Computed values

| formula | symmetry | case | theory | remark | result | experimental value |
|---|---|---|---|---|---|---|
| ordered Cd0.25Zn0.5Hg0.25S0.75Se0.25 | P1 | - | MACE-MPA-0 (machine-learned potential) | - | cell volume per atom 24.1 Å^3/atom | - |
| Mg4Zn3 | P6/mmm | cadmium at the magnesium position (Cd_Mg) (14-fold site), 1 in 24 | HSE03 | - | electronic DOS in a window of about ±0.4 eV centered on the Fermi energy 0.283 states/eV per atom | - |
| RbNaSe | P4/nmm | neutral O interstitial, 24-atom cell | r2SCAN | - | computed widest gap in the density of states around EF 2.613 eV; computed energy gap between occupied and unoccupied states 2.613 eV | - |
| MgPd4Ag4 | I4/mmm | - | WC | - | electronic DOS in a window of about ±0.4 eV centered on the Fermi energy 0.398 states/eV per atom | - |
| Sr3SSe2 | P-3m1 | - | PBEsol | - | elastic stiffness coefficient c13 32.57 GPa; elastic stiffness coefficient c33 78.33 GPa; elastic stiffness coefficient c44 39.53 GPa; polycrystalline Poisson's ratio ν (Hill average) 0.235; polycrystalline longitudinal sound velocity 4.511 km s⁻¹; transverse wave speed cT in a polycrystalline solid 2.656 km s⁻¹ | - |
| MgLa2Al | P4/mmm | neutral magnesium-on-aluminum antisite (Mg_Al), 32-atom cell, from the pure elements | HSE06 | doubtful: it includes the strain energy of another functional's geometry | formation energy 0.46 eV | - |
| ordered Sr0.2Ca0.8S | C2/m | (010) facet, 8.1 Å film | HISS | doubtful: it includes the strain energy of another functional's geometry | surface energy 0.97 J/m² | - |
| Pt2PdNi4 | R3m | (11-20) surface, 4.0 Å film | r2SCAN | - | mean distance to the closest neighbouring atom 2.450 Å; film thickness (nucleus to nucleus) 2.699 Å; separation of the closest pair of atoms 2.244 Å | - |
| CuAlTe2 | I-42d | Re substituting for Cu, 1 in 10 | AM05 | - | cell spin magnetic moment 1.998 Bohr magnetons; max. atomic spin moment ms 1.083 Bohr magnetons | - |
| ScCr5 | C2/m | - | HSE06 | - | enthalpy of formation 1.17 eV/atom | - |
| BaIrGa2 | P6_3/mmc | neutral missing barium atom (v_Ba), 32-atom cell, from the pure elements | MS1 | doubtful: it includes the strain energy of another functional's geometry | formation energy 2.45 eV | - |
| YZrGe | P4/nmm | - | PBEsol | - | electronic DOS in a window of about ±0.2 eV centered on the Fermi energy 0.871 states/eV per atom; G_Hill 44.68 GPa; polycrystalline Young's modulus (Hill) 114.8 GPa; elastic stiffness coefficient c11 129.2 GPa; elastic stiffness coefficient c12 79.93 GPa; elastic stiffness coefficient c13 49.43 GPa | - |
| Ti2Co7 | - | (001) film, about 12 Å thick | PBEsol | - | electronic DOS in a window of about ±0.2 eV centered on the Fermi energy 1.283 states/eV per atom; degree of spin polarisation around EF -45.71 %; max. atomic spin moment ms 1.569 Bohr magnetons | - |
| Y5RhPd4 | P4/mmm | - | vdW-DF3-opt2 | - | computed energy gap 0.00 eV | - |
| Sn2TiTe2Se4 | C2/m | - | rev-vdW-DF2 | - | enthalpy of formation -0.44 eV/atom | - |
| Sn5Ge7 | P3 | Mn substituting for Sn (next to 1 Ge and 3 Sn), 1 in 15 | revTPSS | doubtful: it includes the strain energy of another functional's geometry | substitution energy 1.59 eV | - |
| W2MoN3 | P-6m2 | - | PBEsol | - | enthalpy of formation -0.39 eV/atom | - |
| InSb2S4F | - | magnesium at the antimony position (Mg_Sb) (5-fold site) in a sheet, 1 in 8 | r²SCAN+D3(BJ)-ATM | doubtful | conduction band minimum below the vacuum level 5.76 eV | - |
| Si2PN | P2/m | - | r2SCAN | - | median of the optical transition energies 4.604 eV; formation energy referenced to the Pnnm phases of SiN and SiP 257.3 meV atom⁻¹ | - |
| Pd4BiAs3 | Imm2 | (010) surface, 6.0 Å film | TM | doubtful: it includes the strain energy of another functional's geometry | surface energy 1.34 J/m² | - |
| potassium metathioborate | R-3c | (11-20) facet, 7.8 Å film | PBEsol | - | conduction band minimum below the vacuum level 1.62 eV | - |
| TaW2Mo | F-43m | (110) facet, 6.7 Å film | HSE06 | - | computed energy gap 0.00 eV | - |
| hafnium(IV) oxide | C2/m | - | WC | - | computed energy gap 4.48 eV | HfO2 (phase not stated): band gap 5.68 eV (approximate value) |
| HfVF6 | Fm-3m | Nb substituting for V, 1 in 4 | LDA | - | computed widest gap in the density of states around EF 0.593 eV; computed energy gap between occupied and unoccupied states 0.593 eV | - |
| LaZrPd2Sb2 | - | (11-20) slab, about 9 Å thick (on the ordered crystal's own axes), with Gd for the outermost La | r2SCAN | - | magnetic moment per atom 0.75 μB/atom | - |
| CuIn2 | I4_1/acd | - | HSE06 | - | electronic DOS in a window of about ±0.4 eV centered on the Fermi energy 0.258 states/eV per atom | - |
| FeCo8Ni3 | P-31m | (10-10) surface, 7.4 Å film | HSE06 | - | max. atomic spin moment ms 3.189 Bohr magnetons | - |
| Sc2CrPt9 | P4/mmm | tantalum at the scandium position (Ta_Sc), 1 in 4 | r²SCAN+rVV10 | - | electronic DOS in a window of about ±0.4 eV centered on the Fermi energy 0.730 states/eV per atom; degree of spin polarisation around EF 32.25 %; cell spin magnetic moment 5.989 Bohr magnetons; max. atomic spin moment ms 3.396 Bohr magnetons | - |
| PtPd4Cu3 | Pmma | neutral missing platinum atom (v_Pt), 32-atom cell, from the pure elements | r2SCAN | - | formation energy 1.44 eV | - |
| Ga8PGeAs5Sb | P1 | close pair | r2SCAN | doubtful: the reference from which the result counts may be unsound | energy change ΔE on forming the pair from isolated defects 0.029 eV | - |
| θ-aluminum(III) oxide | - | rhenium at the aluminum position (Re_Al) (4-fold site), 12.5% Re | LDA | - | cell spin magnetic moment 2.001 Bohr magnetons; max. atomic spin moment ms 1.590 Bohr magnetons | - |
| rubidium(I) oxide | R-3m | (11-20) facet, 4.2 Å film | PBEsol | doubtful: the cells may differ in a second way, such as a distortion that only some of them made, so their differences needn't come from the stated change | computed energy gap 0.54 eV | - |